Compound & Space group & Case & Theory & Ionisation energy [eV] \\
\hline
NiGaO$_{3}$ & R-3, rhombohedral & (100) face, film thickness 8.2 Å & DFT-PBEsol & 6.83 \\
Mg$_{3}$MoN$_{4}$ & C2/m, monoclinic & (001) face, film thickness 12.1 Å & DFT-PBEsol & 4.18 \\
Ba2InO3Br & P4/nmm & (100) surface, 4.2 Å film & DFT-PBEsol & 4.98 \\
Ca3Cu2O5 & Immm & (010) surface, 5.7 Å film & r2SCAN+D4 & 3.87 \\
CsMgI$_{3}$ & P6$_{3}$/mmc, hexagonal & (10-10) face, film thickness 7.0 Å & DFT (LDA) & 5.52 \\
La2NiTiO6 & P21/c & (010) surface, 8.3 Å film & DFT-PBEsol & 4.91 \\
HfSi$_{2}$C$_{3}$ & Imm2, orthorhombic & (100) face, film thickness 4.8 Å & DFT-HSE06 & 4.60 \\
Ca$_{2}$In$_{2}$S$_{5}$ & P-3m1, trigonal & free-standing 2D crystal, layer count 1 & DFT (LDA) & 5.66 \\